Simulation summary

HfNbTi2O8 (space group Pmmm, #47), neutral O vacancy (next to 1 Nb and 2 Ti), supercell size: 36 atoms by AM05 => DOS near EF (about ±0.4 eV) 0.300 states/eV per atom